r2SCAN on HSE06 geometries predicts that the Al_{La}-Al_{La} complex in hexagonal lanthanum sesquioxide (P-3m1, trigonal) (charge +1, spin 1/2, about C1 symmetry) has a net spin on all the Al atoms of 0.00 electrons, a net spin on all the La atoms of -0.01 electrons and a net spin on all the O atoms of 1.02 electrons.

HISS gives an O vacancy near the interface of amorphous Al2O3 on β-Ga2O3(-201) (3.4 Å into the amorphous Al2O3 from interface 1, at a site bonded to 3 Al, Fermi level at the VBM of β-Ga2O3, against O2 molecules) (remark: one site in one model; not checked against measurements) a formation energy (charge +1) of 1.81 eV and a formation energy (charge 0) of 6.21 eV.

r2SCAN ΔSCF on r2SCAN+rVV10 geometries gives a surface As atom (bonded to 2 Ga and As; 1.0 Å above the adsorbate-free surface's top heavy atom) beside reacted N2O (split into N2 (with no bond to the surface) and O (on Ga)) on pristine GaAs(110) (coverage 0.74 per nm²) (remark: its lab check passed, but had no case like this; its calibration, in a metal, may not carry over; other products may be lower) a core-level As 3d5/2 binding energy (from the vacuum level of the adsorbate-free surface, calibrated to one measured line) of 45.65 eV.

PBEsol on rescaled r2SCAN geometries predicts that one Ar atom captured by the Al monovacancy in titanium aluminum carbide Ti2AlC (P6_3/mmc, hexagonal) (Ar next to 6 Ti and 6 Al, including the vacancy's formation, Ar taken from Ar gas, removed Al referred to the pure element) (remark: not checked against measurements) has a solution energy (without zero-point energy) of 4.84 eV and a solution energy (with zero-point energy from r2SCAN) of 4.87 eV.

HSE06 on r2SCAN geometries predicts that an O atom (bonded to 1 In and 2 Ga; 3.04 Å from the defect) at an O vacancy holding one H (charge +1; as H on metal; the missing O was bonded to 2 In and 1 Ga; nearest metals In at 1.9 Å, In at 2.1 Å, Ga at 2.8 Å, Zn at 3.3 Å and Ga at 3.4 Å) in amorphous mixed oxide of indium, gallium and zinc in the atomic proportions 1:3:2 (remark: such values missed their lab check; a learned potential made the glass) has a quadrupole coupling C_Q of ¹⁷O of 5.98 MHz.

LAK ΔSCF on r2SCAN geometries predicts that a Zn atom (neighbours O at 1.95, 2.02 and 2.03 Å; H at 1.75 Å; nearest metal In at 2.93 Å; 1.74 Å from the defect) at an O vacancy holding one H (charge -1; as H on metal; the missing O was bonded to 1 In and 3 Zn; nearest metals Zn at 1.7 Å, Zn at 1.9 Å, In at 2.0 Å, Zn at 2.1 Å and Zn at 3.3 Å) in amorphous mixed oxide of indium, gallium and zinc in the atomic proportions 3:1:2 (remark: not checked against measurements; a learned potential made the glass; it may ionize in a larger cell; metals trap two of the electrons, and in HSE06 such forms are almost never as stable as charge +1; without the cell's charged background, about 0.2 eV higher per unit of positive charge) has a core-level Zn 2p binding-energy shift (relative to its element's mean in the defect-free film) of 0.12 eV.

HSE06-D3(BJ)//r2SCAN+rVV10 predicts that the reaction Ga(CH3)3(g) → Ga(CH3)2* + CH3* (dissociative adsorption; Ga(CH3)2 goes to the P atom and CH3 to the In atom) at two bonded surface atoms (bare In and bare P) on adsorbate-free InP(111)A in its (2×2) phase (1.80 nm² cell) (remark: r2SCAN+rVV10 missed its lab check on barriers) has an activation barrier (from the adsorbed state) of 0.16 eV, a transition-state energy (relative to the separated reactants) of -0.78 eV, a reverse barrier of 0.75 eV and an overall barrier (largest rise from any state to a later one) of 0.16 eV.

DD-PBE0 on HSE06 geometries predicts that a Ni_{Zn} center in ZnO (zinc monoxide) (charge 0, spin 1, about Cs symmetry) has a net spin on all the Ni atoms of 1.78 electrons, a net spin on all the O atoms of 0.21 electrons and a net spin on all the Zn atoms of 0.01 electrons.